Simulation summary

| Compound | Space group | System | Method | Remark | Result |
|---|---|---|---|---|---|
| reaction cyclo[C(CH2CH3)CH2CHCHCHCH]* → PhEt* + H* on Ru(10-11) | - | PhEt: ethylbenzene | RPBE//rev-vdW-DF2 | not checked against measurements | energy change of the surface reaction, each species adsorbed on its own -0.68 eV |
| the gas-phase ligand exchange CrO2Cl2 + Al(CH3)3 → CrO2(CH3)Cl + Al(CH3)2Cl | - | - | PW6B95-D3(BJ)//ωB97X-D3(BJ) | not checked against measurements | enthalpy of activation at 298 K (singlet pathway, from separated reactants) -6.7 kJ/mol |
| zinc blende CdS | F-43m, No. 216 | point defect As_{S}, in the growth that favours it most, with chemical potentials relative to the elements of -0.1 eV for As and -1.38 eV for S | r²SCAN with HSE06 band edges | an unsure finite-size correction; not checked against measurements | defect formation energy of the +5 charge state for E_F at the valence band edge 0.39 eV |
| Ta | Im-3m | free-standing 0.46 nm diameter [100] nanowire, 3 atoms per repeat | r2SCAN | magnetic here, unlike the bulk, perhaps spuriously; functionals differ widely on its moments; another spin state competes | electronic density of states at the Fermi energy, N(E_F) 0.865 states/(eV atom) |
| the gas-phase dissociative electron attachment e⁻ + SnH2Et2 → SnHEt2⁻ + H | - | - | PBE0-D3(BJ)//ωB97X-D3(BJ) | not checked against measurements | thermochemical onset at 0 K 1.52 eV |
| O on Se's site beside O on Se's site in the same plane in free-standing monolayer 2H-WSe2 | - | - | HSE06 | a lower bound, as the guest's own compounds aren't counted; not checked against measurements | formation energy at q = 0 under tungsten-rich conditions with O2 gas as the oxygen source -4.61 eV; formation energy at q = 0 under selenium-rich conditions with O2 gas as the oxygen source -2.67 eV |
| WCl3(ads) → WCl2(ads) + Cl(ads) on the W(110) surface | - | - | rev-vdW-DF2 | the barrier may be far too high, as the path may not begin at the reactant's lowest pose; further bonds break past the saddle | r(W···Cl) of the scissile bond in the transition structure 2.81 angstrom; abs(ν_imag) at the TS, rigid slab 85 1/cm; Bader charge on the adsorbate in the transition state (net) -1.00 e; ΔZPE‡ (forward) -0.02 eV |
| wz-GaN with a cation-site Yb concentration of 4.17% | - | stress-free, one quasi-random Ga46Yb2N48 cell | PBEsol | not checked against measurements | electromechanical coupling factor kt² 2.0 % |
| Si(110) with an overlayer of SiO2 | - | O atom (bonded to 2 Si at 1.59 to 1.72 Å with an angle of 130°; 2.3 Å from the defect's centre; 1.2 Å into the amorphous SiO2 from the interface) at interstitial H (charge -1; 0.1 Å into the Si from the interface) in a stack | HSE06 ΔSCF | atoms' shifts narrowly missed their lab check; one small model of the interface | O 1s CLS vs. the same atom with the defect absent -1.34 eV |
| wurtzite BeO | P63mc | B on Be's site next to Li on Be's site, charge 0, Cs symmetry, atom: the defect's B, with 4 O as neighbours | PBEsol at r²SCAN's lattice | - | Einstein wavenumber ν̃_E in the stiffest direction with the remaining atoms held fixed 900 1/cm |
| Co_Al substitution at the Σ3 (111)[1-10] STGB in CsCl-type RuAl | - | 1.62 solute atoms per nm² | PBEsol | - | Co solute magnetic moment 1.39 μ_B |
| InGaZnO4 with an amorphous structure | - | O atom (bonded to 1 In and 2 Ga; 3.76 Å from the defect) at an O vacancy holding one H (charge -1; as H on metal; the missing O was bonded to 3 In and 1 Zn; nearest metals Zn at 1.6 Å, In at 1.9 Å, In at 2.4 Å, In at 2.4 Å and Ga at 3.5 Å) | r2SCAN | such values missed their lab check; a learned potential made the glass; metals trap two of the electrons, and in HSE06 such forms are almost never as stable as charge +1 | ¹⁷O C_Q 3.89 MHz; quadrupolar asymmetry parameter η_Q 0.47 |